| Crystal | Case | Method | Result |
|---|---|---|---|
| pre-reaction complex of the gas-phase ligand exchange TaH2I3 + AlH3 → TaH3I2 + AlH2I | multiplicity: singlet | ωB97X-D3(BJ) | S − ΣS(free reactants) at 298 K, 1 bar -153.5 J/(mol K); Ta–Al distance for the extra bond between the two reactants 2.84 Å; Ta-Al Mayer bond order (extra bond between the reactants) 0.38; H–Al distance for the extra bond between the two reactants 1.75 Å; H-Al Mayer bond order (extra bond between the reactants) 0.36; overall charge on the first reactant's atoms by Hirshfeld (stockholder) partitioning 0.04 e |
| intermediate formed en route from IrCl(CO)3 and Si2Cl6 to Ir(SiCl3)(CO)3 and SiCl4 in the gas phase | singlet state, reacting bonds present: old Ir–Cl and new Ir–Si only | ωB97X-D3(BJ) | S − ΣS(free reactants) at 298 K, 1 bar -194.7 J/(mol K); Ir–Si distance for the extra bond between the two reactants 2.40 Å; Ir-Si Mayer bond order (extra bond between the reactants) 0.74; Cl–Si distance for the extra bond between the two reactants 4.77 Å; Cl-Si Mayer bond order (extra bond between the reactants) 0.13; overall charge on the first reactant's atoms by Hirshfeld (stockholder) partitioning 0.22 e |
| initial complex formed between MoO(OH)Cl3 and H2O in the gas phase before protolytic cleavage to MoO(OH)2Cl2 and HCl | multiplicity: singlet | ωB97X-D3(BJ) | S − ΣS(free reactants) at 298 K, 1 bar -150.6 J/(mol K); overall charge on the first reactant's atoms by Hirshfeld (stockholder) partitioning -0.14 e |
| product complex of the gas-phase silylation Ru(acac)2(CO)2 + SiH2Cl2 → Ru(SiHCl2)(acac)(CO)2 + Hacac | singlet; Hacac: acetylacetone (enol), acac: acetylacetonate | ωB97X-D3(BJ) | S − ΣS(free reactants) at 298 K, 1 bar -163.7 J/(mol K); overall charge on the first reactant's atoms by Hirshfeld (stockholder) partitioning 0.06 e |
| the reactant complex of the gas-phase insertion Ta(CH3)3Cl2 + SiHCl → Ta(SiHCl2)(CH3)3Cl | singlet | ωB97X-D3(BJ) | S − ΣS(free reactants) at 298 K, 1 bar -176.0 J/(mol K); Ta–H distance for the extra bond between the two reactants 1.97 Å; Ta-H Mayer bond order (extra bond between the reactants) 0.35; overall charge on the first reactant's atoms by Hirshfeld (stockholder) partitioning 0.08 e |
| initial complex formed between Sc(CH3O)Cl2 and CH3OH in the gas phase before protolytic cleavage to Sc(CH3O)2Cl and HCl | multiplicity: singlet | ωB97X-D3(BJ) | S − ΣS(free reactants) at 298 K, 1 bar -146.2 J/(mol K); overall charge on the first reactant's atoms by Hirshfeld (stockholder) partitioning -0.28 e |
| reactant complex of the gas-phase protolysis Al(CH3CH(CH3)O)(CH3)2 + CH3OH → Al(CH3CH(CH3)O)(CH3O)(CH3) + CH4 | multiplicity: singlet | ωB97X-D3(BJ) | S − ΣS(free reactants) at 298 K, 1 bar -173.9 J/(mol K); overall charge on the first reactant's atoms by Hirshfeld (stockholder) partitioning -0.26 e |
| MoCl4···Si2Cl6 precursor complex on the gas-phase silylation pathway to Mo(SiCl3)Cl3 + SiCl4 | total spin 1 | ωB97X-D3(BJ) | S − ΣS(free reactants) at 298 K, 1 bar -159.2 J/(mol K); Mo–Cl distance for the extra bond between the two reactants 2.80 Å; Mo-Cl Mayer bond order (extra bond between the reactants) 0.28; overall charge on the first reactant's atoms by Hirshfeld (stockholder) partitioning -0.13 e; spin density summed over the first reactant's atoms 1.98 |
| reactant adduct of the vapor-phase abstraction step In(CH3)3 + NH2 → In(CH2)(CH3)2 + NH3 | spin-1/2 state | ωB97X-D3(BJ) | S − ΣS(free reactants) at 298 K, 1 bar -124.0 J/(mol K); In–N distance for the extra bond between the two reactants 2.04 Å; In-N Mayer bond order (extra bond between the reactants) 1.02; overall charge on the first reactant's atoms by Hirshfeld (stockholder) partitioning 0.27 e; spin density summed over the first reactant's atoms 0.97 |
| the reactant complex of the gas-phase abstraction Sc(N(CH3)2)3 + H → Sc(CH3NCH2)(N(CH3)2)2 + H2 | doublet | ωB97X-D3(BJ) | S − ΣS(free reactants) at 298 K, 1 bar -95.4 J/(mol K); Sc–H distance for the extra bond between the two reactants 1.88 Å; Sc-H Mayer bond order (extra bond between the reactants) 0.97; overall charge on the first reactant's atoms by Hirshfeld (stockholder) partitioning 0.27 e; spin density summed over the first reactant's atoms 1.00 |
| product complex (PC) for the ligand exchange MoF5(g) + TiCl4(g) → MoClF4(g) + TiCl3F(g) | spin-1/2 state | ωB97X-D3(BJ) | S − ΣS(free reactants) at 298 K, 1 bar -170.6 J/(mol K); overall charge on the first reactant's atoms by Hirshfeld (stockholder) partitioning -0.03 e; spin density summed over the first reactant's atoms 0.97 |
| reactant complex of the gas-phase ligand exchange SiH2I2 + Al(N(CH3)2)3 → SiHI2N(CH3)2 + AlH(N(CH3)2)2 | multiplicity: singlet | ωB97X-D3(BJ) | S − ΣS(free reactants) at 298 K, 1 bar -178.8 J/(mol K); I–Al distance for the extra bond between the two reactants 2.64 Å; I-Al Mayer bond order (extra bond between the reactants) 0.61; overall charge on the first reactant's atoms by Hirshfeld (stockholder) partitioning -0.06 e |